Calculated properties

r2SCAN+rVV10 shifted to the HSE06 gap run on TlCuAsBr6 (C2) finished: calculated onset energy in excess of the band gap E_g = 0.13 eV, direct optical absorption onset E_onset at 10 μm⁻¹ = 1.66 eV, direct-transition absorption coefficient α(589 nm) = 1.8 per μm, ideal solar cell efficiency for a 0.5 μm thick absorber with direct absorption only = 27.0 %
r2SCAN+rVV10 run on La3SbP2 (Immm) finished: density of states at the Fermi level = 0.057 per eV per atom
HSE06 run on Na2AgCeBr6 (C2) finished: calculated smallest direct gap = 4.68 eV
r2SCAN+U+rVV10 run on CsKMnI4 (P2_1/m) finished: abs(m_spin) on Mn (SOC) = 4.49 μB
r2SCAN+rVV10 run on In4AsSe3 (I4/mmm) finished: imaginary part of the interband dielectric function at 0.5 eV = 14, imaginary part of the interband dielectric function at 0.75 eV = 4.5, imaginary part of the interband dielectric function at 1 eV = 3.3, imaginary part of the interband dielectric function at 1.25 eV = 3.3, imaginary part of the interband dielectric function at 1.5 eV = 2.9, imaginary part of the interband dielectric function at 2 eV = 3.0
r2SCAN+rVV10 run on Cs2MgPo2 (Ibam) finished: mean Bader basin volume V_Bader of Cs = 43.8 Å³, mean Bader basin volume V_Bader of Mg = 8.0 Å³, mean Bader basin volume V_Bader of Po = 67.4 Å³
r2SCAN+rVV10 run on Sb2CNH3F14 (P2_1/m) finished: energy offset between the first and second valence bands = 0.00 eV
r2SCAN run on La6Mg23Ir (Fm-3m) (remark: metallic, and in good metals electrons carry most of the heat) finished: Pugh's ductility index (B/G) = 1.87, longitudinal wave velocity = 4.48 km s⁻¹, transverse sound velocity = 2.50 km s⁻¹, mean sound speed = 2.78 km s⁻¹, Debye temperature (Θ_D) = 279 K, minimal lattice thermal conductivity (k_min) = 0.60 W m⁻¹ K⁻¹
HSE06 run on ZnNiGaO4 (C2/c) finished: calculated band gap E_g = 1.91 eV
r2SCAN+U+rVV10 run on TlMoH2Cl8 (P-1) finished: m_e* at 3° from [01−1] = 0.98 m0, m_e* at 15° from [011] = 2.6 m0, electron mass 4° off the a-axis = 9.3 m0
r2SCAN run on RbLiSi2O5 (P2_1) finished: energy offset between the first and second valence bands = 0.00 eV
HSE06 run on Cs2CdH4 (Pnma) finished: calculated band gap E_g = 4.77 eV